Calculated properties

- BaPt2P2 in I4/mmm: GGA-PBEsol magnetization M 0.0 μB/atom
- RbBiTi2O6 in R3m, rhombohedral: r²SCAN magnetization M 0.0 μB/atom
- K2BaTa2O7 in I4/mmm: r²SCAN magnetization M 0.0 μB/atom
- Lu4NiGa12 in Im-3m, cubic: r²SCAN magnetization M 0.0 μB/atom
- Cs2LiRhBr6 in P-3m1: r2SCAN+rVV10 magnetization M 0.0 μB/atom
- InI in Cmcm: GGA-PBEsol magnetization M 0.0 μB/atom
- Hf2TiN2Cl2 in R3m: r2SCAN+rVV10 magnetization M 0.0 μB/atom
- YHfTaO6 in P21/c, monoclinic: HSE magnetization M 0.0 μB/atom
- Hg7As6O18 in R32, rhombohedral: r²SCAN magnetization M 0.0 μB/atom
- La3Sn2Ge3 in Cmcm, orthorhombic: r2SCAN+rVV10 (remark: the magnetic order is undecided) magnetization M 0.1 μB/atom
- CaPtP in P-6m2, hexagonal: GGA-PBEsol magnetization M 0.0 μB/atom
- MgAuGa in Pnma: r²SCAN magnetization M 0.0 μB/atom
- lithium tetrafluoroborate in Pmn21, orthorhombic: GGA-PBEsol magnetization M 0.0 μB/atom
- Mg5Cu2Ge in I4/mcm: r²SCAN magnetization M 0.0 μB/atom
- cubic zinc cyanide in P-43m, cubic: HSE magnetization M 0.0 μB/atom
- Lu3CuC4 in Immm, orthorhombic: r²SCAN magnetization M 0.0 μB/atom
- NbI4Br in Pmmn: r2SCAN+rVV10 magnetization M 0.0 μB/atom
- RaSr2Ca in R-3m: GGA-PBEsol magnetization M 0.0 μB/atom
- Y3Zn11 in Immm, orthorhombic: r2SCAN+rVV10 magnetization M 0.0 μB/atom
- Li3H2 in R-3m: rev-vdW-DF2 magnetization M 0.0 μB/atom
- Mg3Al6Pb2C5 in P-3m1, trigonal: r2SCAN+rVV10 magnetization M 0.0 μB/atom
- Cs4MgGe3Cl12 in R3m: r2SCAN+rVV10 magnetization M 0.0 μB/atom